{"formula": "IrLi2NaH6", "sg": "P-3m1, trigonal", "xc": "DFT (PBEsol)", "elastic stiffness coefficient c33 [GPa]": 77.36, "elastic stiffness coefficient c44 [GPa]": 4.77, "Poisson's ratio νH in the Hill approximation": 0.257}
{"formula": "Ta2W3N5", "sg": "Amm2", "case": "at 5 GPa", "xc": "MGGAC", "N(E) within ~0.2 eV of EF [states/eV per atom]": 0.370}